{"compound": "rhombohedral GeBi2S2Te2", "space_group": "R-3m, no. 166", "system": "(10-11) surface plane, 3.5 Å film", "method": "DFT (r2SCAN)", "work function Φ [eV]": 4.42}
{"compound": "Ti2CN", "space_group": "P4/mmm", "system": "(110) surface, 8.5 Å film", "method": "DFT-PBE", "work function Φ [eV]": 3.56}
{"compound": "L10 NiCu", "space_group": "P4/mmm, no. 123", "system": "(110) surface plane, 14.2 Å film", "method": "DFT (LDA)", "work function Φ [eV]": 5.20}
{"compound": "hexagonal HfZr", "space_group": "P-6m2, no. 187", "system": "(11-20) surface plane, 6.3 Å film", "method": "DFT-PBE", "work function Φ [eV]": 2.54}